Simulation summary

Within r²SCAN, the Σ29 (423)[11-2] symmetric tilt grain boundary in fluorite NiSi2 is found to have a minimum Ni-Ni distance of 2.74 Å, a min. Ni-Si interatomic distance, d_min of 2.20 Å and a minimum Si-Si distance of 2.31 Å.